First-principles data

## Ag2InGaSeTe3 (Cm), Cm order with 50% unlike pairs
r2SCAN results
ΔH_f: -0.37 eV/atom

## C12H24N2Te2 (P-1)
LDA results
remark: doubtful: it includes the strain energy of another functional's geometry
ΔH_f: -0.22 eV/atom